Compound, Space group, Case, Functional, Remark, Formation energy [eV]
triclinic Ti4Ir3, P-1, "neutral Ti monovacancy (site 5 of 5), 28-atom cell, Ti-rich", PET-OMat-S (machine-learned potential), -, 2.40
monoclinic MgSn4Te5, C2/m, "neutral Te monovacancy (site 2 of 3), 30-atom cell, from the pure elements", PET-OMat-S (machine-learned potential), -, 1.92
tetragonal Ba8Au5Ag, I-4, "neutral Ba monovacancy (next to 3 Au), 28-atom cell, from the pure elements", HSE06 hybrid DFT, doubtful: it includes the strain energy of another functional's geometry, 1.00
Ag12CuIn3, P4/mmm, "neutral In interstitial, 32-atom cell, from the pure elements", DFT (PBEsol), doubtful, 3.36